Simulation summary

Formula, Symmetry, Theory, Computed minimum direct band gap [eV], Voigt–Reuss–Hill shear modulus [GPa], VRH Young's modulus [GPa], C11 [GPa], C12 [GPa], C13 [GPa]
SrLa2TiO6, R-3, HSE06, 4.955, 52.38, 135.5, 226.8, 93.48, 43.58